Task: estimate the B2GP-PLYP-D3(BJ)//ωB97X-D3(BJ) result for the dissociation of GeHI2 into GeHI and I in the gas phase (remark: not checked against measurements).
Answer: 0 K bond dissociation energy 1.48 eV

Task: estimate the ωB97M-V//ωB97X-D3(BJ) result for the dissociation of ZrClBr2 into ZrBr2 and Cl in the gas phase (remark: not checked against measurements).
Answer: 0 K bond dissociation energy 5.24 eV